Relaxed structures from a DFT study of Al(CH3CH(CH2)CH3)Cl adsorbed on Al-terminated NiAl(100)

They can include metastable forms and reference structures, such as a clean host or a free molecule. Learned potentials proposed many of the starting structures, and made any amorphous part.

A slab (Al49C4ClH9Ni36), relaxed in rev-vdW-DF2 with the first 48 atoms held:
99
Lattice="10.3862 0 0 -3.9947 9.5872 0 0 0 27.5" pbc="T T F"
Al 1.997 0.4 6
Al 5.992 1.198 6
Al -0.399 1.997 6
Al 3.595 2.796 6
Al 7.59 3.595 6
Al 1.198 4.394 6
Al 5.193 5.193 6
Al -1.198 5.992 6
Al 2.796 6.791 6
Al 6.791 7.59 6
Al 0.399 8.389 6
Al 4.394 9.188 6
Ni 0 0 7.44
Ni 3.995 0.799 7.44
Ni 7.989 1.598 7.44
Ni 1.598 2.397 7.44
Ni 5.593 3.196 7.44
Ni -0.799 3.995 7.44
Ni 3.196 4.794 7.44
Ni 7.19 5.593 7.44
Ni 0.799 6.392 7.44
Ni 4.794 7.19 7.44
Ni -1.598 7.989 7.44
Ni 2.397 8.788 7.44
Al 1.997 0.4 8.881
Al 5.992 1.198 8.881
Al -0.399 1.997 8.881
Al 3.595 2.796 8.881
Al 7.59 3.595 8.881
Al 1.198 4.394 8.881
Al 5.193 5.193 8.881
Al -1.198 5.992 8.881
Al 2.796 6.791 8.881
Al 6.791 7.59 8.881
Al 0.399 8.389 8.881
Al 4.394 9.188 8.881
Ni 0 0 10.321
Ni 3.995 0.799 10.321
Ni 7.989 1.598 10.321
Ni 1.598 2.397 10.321
Ni 5.593 3.196 10.321
Ni -0.799 3.995 10.321
Ni 3.196 4.794 10.321
Ni 7.19 5.593 10.321
Ni 0.799 6.392 10.321
Ni 4.794 7.19 10.321
Ni -1.598 7.989 10.321
Ni 2.397 8.788 10.321
Al 1.99 0.406 11.764
Al 6.013 1.205 11.778
Al -0.387 1.994 11.784
Al 3.586 2.826 11.761
Al 7.581 3.579 11.759
Al 1.197 4.403 11.794
Al 5.174 5.18 11.769
Al -1.189 5.985 11.751
Al 2.792 6.776 11.787
Al 6.787 7.593 11.754
Al 0.401 8.392 11.772
Al 4.405 9.182 11.771
Ni 4.012 0.854 13.148
Ni -0.844 4.004 13.213
Ni 7.184 5.577 13.166
Ni 4.824 7.17 13.229
Ni -1.598 7.97 13.17
Ni 2.376 8.797 13.203
Ni 8.016 1.586 13.262
Ni 1.635 2.387 13.307
Ni 5.578 3.171 13.281
Ni 3.181 4.783 13.346
Ni 0.761 6.441 13.306
Ni -3.975 9.569 13.281
Al 2.053 0.334 14.604
Al -0.381 2.007 14.626
Al 7.576 3.601 14.607
Al 1.134 4.41 14.614
Al 5.229 5.199 14.607
Al -1.248 5.996 14.609
Al 2.795 6.827 14.614
Al 6.822 7.557 14.616
Al 4.393 9.155 14.601
Al 6.059 1.171 14.717
Al 3.613 2.782 14.657
Al 0.356 8.455 14.692
Al 4.704 0.435 16.827
Cl 3.504 2.534 16.961
H 2.737 7.95 17.482
H 0.297 7.067 17.631
C 2.762 7.96 18.59
C 0.398 7.099 18.731
C 4.83 0.013 18.767
H 3.166 6.989 18.915
H 3.47 8.747 18.895
H 0.754 6.11 19.06
H -0.608 7.257 19.15
H 3.825 0.175 19.197
H 5.476 0.799 19.203
C 1.362 8.209 19.156
H 1.443 8.17 20.26

A slab (Al49C4ClH9Ni36), relaxed in rev-vdW-DF2 with the first 48 atoms held:
99
Lattice="10.3862 0 0 -3.9947 9.5872 0 0 0 27.5" pbc="T T F"
Al 1.997 0.4 6
Al 5.992 1.198 6
Al -0.399 1.997 6
Al 3.595 2.796 6
Al 7.59 3.595 6
Al 1.198 4.394 6
Al 5.193 5.193 6
Al -1.198 5.992 6
Al 2.796 6.791 6
Al 6.791 7.59 6
Al 0.399 8.389 6
Al 4.394 9.188 6
Ni 0 0 7.44
Ni 3.995 0.799 7.44
Ni 7.989 1.598 7.44
Ni 1.598 2.397 7.44
Ni 5.593 3.196 7.44
Ni -0.799 3.995 7.44
Ni 3.196 4.794 7.44
Ni 7.19 5.593 7.44
Ni 0.799 6.392 7.44
Ni 4.794 7.19 7.44
Ni -1.598 7.989 7.44
Ni 2.397 8.788 7.44
Al 1.997 0.4 8.881
Al 5.992 1.198 8.881
Al -0.399 1.997 8.881
Al 3.595 2.796 8.881
Al 7.59 3.595 8.881
Al 1.198 4.394 8.881
Al 5.193 5.193 8.881
Al -1.198 5.992 8.881
Al 2.796 6.791 8.881
Al 6.791 7.59 8.881
Al 0.399 8.389 8.881
Al 4.394 9.188 8.881
Ni 0 0 10.321
Ni 3.995 0.799 10.321
Ni 7.989 1.598 10.321
Ni 1.598 2.397 10.321
Ni 5.593 3.196 10.321
Ni -0.799 3.995 10.321
Ni 3.196 4.794 10.321
Ni 7.19 5.593 10.321
Ni 0.799 6.392 10.321
Ni 4.794 7.19 10.321
Ni -1.598 7.989 10.321
Ni 2.397 8.788 10.321
Al 2.007 0.415 11.759
Al 6.002 1.169 11.762
Al -0.412 2.001 11.784
Al 3.575 2.789 11.778
Al 7.598 3.588 11.764
Al 1.188 4.4 11.771
Al 5.192 5.19 11.773
Al -1.194 5.989 11.754
Al 2.801 6.806 11.787
Al 6.781 7.597 11.751
Al 0.418 8.401 11.769
Al 4.396 9.178 11.794
Ni 5.575 3.142 13.149
Ni 3.216 4.786 13.202
Ni 7.189 5.612 13.171
Ni 0.768 6.412 13.229
Ni -1.592 8.005 13.167
Ni -3.949 9.578 13.212
Ni 4.01 0.824 13.281
Ni 7.952 1.607 13.307
Ni 1.571 2.409 13.261
Ni -0.818 4.013 13.281
Ni 4.832 7.141 13.306
Ni 2.412 8.799 13.347
Al 2.011 0.394 14.607
Al -0.418 1.987 14.625
Al 7.535 3.66 14.602
Al 1.199 4.426 14.6
Al -1.229 6.024 14.615
Al 2.798 6.755 14.615
Al 6.84 7.586 14.609
Al 0.363 8.382 14.607
Al 4.459 9.172 14.615
Al 5.973 1.213 14.658
Al 3.527 2.822 14.715
Al 5.236 5.128 14.696
Al 4.869 3.559 16.83
Cl 6.083 1.468 16.961
H 2.77 5.554 17.498
H 5.174 6.527 17.647
C 2.748 5.539 18.605
C 5.079 6.484 18.746
C 4.732 3.969 18.772
H 2.068 4.727 18.908
H 2.31 6.495 18.934
H 4.691 7.458 19.084
H 4.115 3.158 19.204
H 5.743 3.84 19.2
C 4.156 5.339 19.168
H 6.092 6.358 19.161
H 4.076 5.369 20.273

A slab (Al49C4ClH9Ni36), relaxed in rev-vdW-DF2 with the first 48 atoms held:
99
Lattice="10.3862 0 0 -3.9947 9.5872 0 0 0 27.5" pbc="T T F"
Al 1.997 0.4 6
Al 5.992 1.198 6
Al -0.399 1.997 6
Al 3.595 2.796 6
Al 7.59 3.595 6
Al 1.198 4.394 6
Al 5.193 5.193 6
Al -1.198 5.992 6
Al 2.796 6.791 6
Al 6.791 7.59 6
Al 0.399 8.389 6
Al 4.394 9.188 6
Ni 0 0 7.44
Ni 3.995 0.799 7.44
Ni 7.989 1.598 7.44
Ni 1.598 2.397 7.44
Ni 5.593 3.196 7.44
Ni -0.799 3.995 7.44
Ni 3.196 4.794 7.44
Ni 7.19 5.593 7.44
Ni 0.799 6.392 7.44
Ni 4.794 7.19 7.44
Ni -1.598 7.989 7.44
Ni 2.397 8.788 7.44
Al 1.997 0.4 8.881
Al 5.992 1.198 8.881
Al -0.399 1.997 8.881
Al 3.595 2.796 8.881
Al 7.59 3.595 8.881
Al 1.198 4.394 8.881
Al 5.193 5.193 8.881
Al -1.198 5.992 8.881
Al 2.796 6.791 8.881
Al 6.791 7.59 8.881
Al 0.399 8.389 8.881
Al 4.394 9.188 8.881
Ni 0 0 10.321
Ni 3.995 0.799 10.321
Ni 7.989 1.598 10.321
Ni 1.598 2.397 10.321
Ni 5.593 3.196 10.321
Ni -0.799 3.995 10.321
Ni 3.196 4.794 10.321
Ni 7.19 5.593 10.321
Ni 0.799 6.392 10.321
Ni 4.794 7.19 10.321
Ni -1.598 7.989 10.321
Ni 2.397 8.788 10.321
Al 1.972 0.404 11.753
Al 5.995 1.187 11.771
Al -0.414 2.001 11.796
Al 3.572 2.813 11.771
Al 7.589 3.577 11.767
Al 1.183 4.4 11.785
Al 5.195 5.178 11.751
Al -1.188 6.01 11.778
Al 2.801 6.78 11.766
Al 6.812 7.598 11.766
Al 0.407 8.383 11.767
Al 4.425 9.19 11.774
Ni 3.945 0.82 13.139
Ni 5.562 3.152 13.183
Ni 7.199 5.579 13.205
Ni 4.837 7.148 13.18
Ni 2.444 8.783 13.196
Ni 0.035 0.003 13.31
Ni 7.94 1.552 13.316
Ni 1.601 2.397 13.287
Ni -0.854 4.034 13.262
Ni 3.191 4.796 13.258
Ni 0.829 6.422 13.293
Ni -1.566 8.046 13.291
Al 2.015 0.432 14.648
Al -0.432 2.03 14.609
Al 7.524 3.581 14.601
Al 1.174 4.396 14.618
Al 5.214 5.168 14.593
Al -1.203 6.039 14.62
Al 2.855 6.804 14.622
Al 6.798 7.55 14.595
Al 0.474 8.454 14.616
Al 4.425 9.128 14.629
Al 5.923 1.157 14.69
Al 3.616 2.85 14.72
Al 4.346 1.464 16.824
Cl 2.224 0.307 16.953
H 6.542 3.359 17.506
H 7.266 0.866 17.611
C 6.54 3.365 18.614
C 7.24 0.945 18.713
C 4.775 1.55 18.765
H 7.538 3.695 18.94
H 5.805 4.119 18.937
H 8.251 1.224 19.05
H 3.017 9.531 19.111
H 4.545 0.553 19.185
C 6.199 1.976 19.158
H 4.035 2.243 19.208
H 6.245 2.035 20.263

A slab (Al49C4ClH9Ni36), relaxed in rev-vdW-DF2 with the first 48 atoms held:
99
Lattice="10.3862 0 0 -3.9947 9.5872 0 0 0 27.5" pbc="T T F"
Al 1.997 0.4 6
Al 5.992 1.198 6
Al -0.399 1.997 6
Al 3.595 2.796 6
Al 7.59 3.595 6
Al 1.198 4.394 6
Al 5.193 5.193 6
Al -1.198 5.992 6
Al 2.796 6.791 6
Al 6.791 7.59 6
Al 0.399 8.389 6
Al 4.394 9.188 6
Ni 0 0 7.44
Ni 3.995 0.799 7.44
Ni 7.989 1.598 7.44
Ni 1.598 2.397 7.44
Ni 5.593 3.196 7.44
Ni -0.799 3.995 7.44
Ni 3.196 4.794 7.44
Ni 7.19 5.593 7.44
Ni 0.799 6.392 7.44
Ni 4.794 7.19 7.44
Ni -1.598 7.989 7.44
Ni 2.397 8.788 7.44
Al 1.997 0.4 8.881
Al 5.992 1.198 8.881
Al -0.399 1.997 8.881
Al 3.595 2.796 8.881
Al 7.59 3.595 8.881
Al 1.198 4.394 8.881
Al 5.193 5.193 8.881
Al -1.198 5.992 8.881
Al 2.796 6.791 8.881
Al 6.791 7.59 8.881
Al 0.399 8.389 8.881
Al 4.394 9.188 8.881
Ni 0 0 10.321
Ni 3.995 0.799 10.321
Ni 7.989 1.598 10.321
Ni 1.598 2.397 10.321
Ni 5.593 3.196 10.321
Ni -0.799 3.995 10.321
Ni 3.196 4.794 10.321
Ni 7.19 5.593 10.321
Ni 0.799 6.392 10.321
Ni 4.794 7.19 10.321
Ni -1.598 7.989 10.321
Ni 2.397 8.788 10.321
Al 2.016 0.412 11.768
Al 5.994 1.19 11.794
Al -0.39 2.014 11.76
Al 3.605 2.766 11.761
Al 7.578 3.599 11.785
Al 1.177 4.387 11.778
Al 5.201 5.186 11.765
Al -1.21 5.997 11.772
Al 2.795 6.788 11.772
Al 6.795 7.586 11.754
Al 0.404 8.403 11.786
Al 4.384 9.195 11.751
Ni 3.179 4.737 13.146
Ni 0.007 0.016 13.165
Ni 8.035 1.59 13.214
Ni 0.819 6.382 13.203
Ni 4.794 7.21 13.168
Ni -1.629 8.01 13.227
Ni 4.01 0.808 13.343
Ni 1.613 2.422 13.281
Ni 5.556 3.207 13.306
Ni -0.824 4.009 13.266
Ni 7.17 5.611 13.284
Ni 2.434 8.74 13.307
Al 1.962 0.393 14.605
Al 6.057 1.184 14.614
Al -0.385 1.992 14.608
Al 7.571 3.585 14.626
Al 5.136 5.26 14.608
Al -1.198 6.027 14.603
Al 6.759 7.623 14.616
Al 0.4 8.353 14.614
Al 4.444 9.184 14.607
Al 3.578 2.808 14.655
Al 1.135 4.423 14.722
Al 2.841 6.725 14.684
Al 2.515 5.155 16.823
Cl 3.688 3.042 16.958
H 0.607 7.345 17.494
H 3.094 8.086 17.62
C 0.592 7.336 18.602
C 3.004 8.059 18.721
C 2.422 5.587 18.763
H -0.157 6.592 18.913
H 0.248 8.329 18.93
H 4.003 7.84 19.128
H 2.71 9.066 19.055
H 1.735 4.84 19.204
H 3.42 5.367 19.185
C 1.98 7.007 19.155
H 1.912 7.05 20.26

A slab (Al49C4ClH9Ni36), relaxed in rev-vdW-DF2 with the first 48 atoms held:
99
Lattice="10.3862 0 0 -3.9947 9.5872 0 0 0 27.5" pbc="T T F"
Al 1.997 0.4 6
Al 5.992 1.198 6
Al -0.399 1.997 6
Al 3.595 2.796 6
Al 7.59 3.595 6
Al 1.198 4.394 6
Al 5.193 5.193 6
Al -1.198 5.992 6
Al 2.796 6.791 6
Al 6.791 7.59 6
Al 0.399 8.389 6
Al 4.394 9.188 6
Ni 0 0 7.44
Ni 3.995 0.799 7.44
Ni 7.989 1.598 7.44
Ni 1.598 2.397 7.44
Ni 5.593 3.196 7.44
Ni -0.799 3.995 7.44
Ni 3.196 4.794 7.44
Ni 7.19 5.593 7.44
Ni 0.799 6.392 7.44
Ni 4.794 7.19 7.44
Ni -1.598 7.989 7.44
Ni 2.397 8.788 7.44
Al 1.997 0.4 8.881
Al 5.992 1.198 8.881
Al -0.399 1.997 8.881
Al 3.595 2.796 8.881
Al 7.59 3.595 8.881
Al 1.198 4.394 8.881
Al 5.193 5.193 8.881
Al -1.198 5.992 8.881
Al 2.796 6.791 8.881
Al 6.791 7.59 8.881
Al 0.399 8.389 8.881
Al 4.394 9.188 8.881
Ni 0 0 10.321
Ni 3.995 0.799 10.321
Ni 7.989 1.598 10.321
Ni 1.598 2.397 10.321
Ni 5.593 3.196 10.321
Ni -0.799 3.995 10.321
Ni 3.196 4.794 10.321
Ni 7.19 5.593 10.321
Ni 0.799 6.392 10.321
Ni 4.794 7.19 10.321
Ni -1.598 7.989 10.321
Ni 2.397 8.788 10.321
Al 1.974 0.404 11.754
Al 5.995 1.187 11.772
Al -0.414 2 11.796
Al 3.572 2.813 11.771
Al 7.589 3.577 11.767
Al 1.182 4.399 11.784
Al 5.195 5.18 11.75
Al -1.189 6.009 11.778
Al 2.8 6.784 11.766
Al 6.812 7.597 11.767
Al 0.407 8.384 11.765
Al 4.425 9.191 11.774
Ni 3.949 0.82 13.144
Ni 5.563 3.153 13.182
Ni 7.198 5.577 13.206
Ni 4.835 7.152 13.181
Ni 2.445 8.787 13.199
Ni 0.038 0.002 13.313
Ni 7.939 1.553 13.315
Ni 1.599 2.395 13.286
Ni -0.856 4.03 13.263
Ni 3.187 4.8 13.251
Ni 0.826 6.419 13.289
Ni -1.566 8.045 13.29
Al -0.432 2.027 14.61
Al 7.522 3.58 14.603
Al 1.173 4.396 14.616
Al 5.21 5.169 14.589
Al -1.205 6.037 14.62
Al 2.851 6.804 14.62
Al 6.798 7.549 14.597
Al 0.473 8.451 14.607
Al 4.425 9.131 14.631
Al 2.019 0.432 14.65
Al 5.923 1.161 14.706
Al 3.611 2.857 14.711
Al 4.346 1.518 16.833
Cl 2.251 0.305 16.953
H 6.295 3.65 17.52
H 7.307 1.262 17.677
C 6.267 3.671 18.627
C 7.254 1.356 18.776
C 4.733 1.659 18.779
H 5.439 4.334 18.922
H 7.21 4.127 18.967
H 8.218 1.762 19.121
H 7.143 0.342 19.19
H 4.619 0.645 19.204
H 3.907 2.26 19.204
C 6.088 2.259 19.188
H 6.107 2.339 20.293
